DFT results

## hexagonal SnTi$_2$ (space group No. 194)
r2SCAN meta-GGA results
elastic tensor component C$_{33}$: 264.7 GPa
elastic tensor component C$_{44}$: 56.63 GPa
ν$_H$: 0.270
v$_L$ (polycrystal): 5.702 km/s
v$_t$ (polycrystal): 3.199 km/s
elastic Debye temperature θ$_D$: 403.0 K

## rhombohedral CdMgO$_6$Sn$_2$ (space group No. 146)
DFT (PBEsol) results
conduction-band effective mass: 0.22 m_0

## monoclinic AsBaP (space group No. 11)
DFT (PBEsol) results
cell volume per atom: 26.1 A^3/atom

## L21 Co$_2$MnSb, at 6 GPa
HSE06 hybrid DFT results
lowest zone-center optical phonon frequency (negative if imaginary): 207.8 cm-1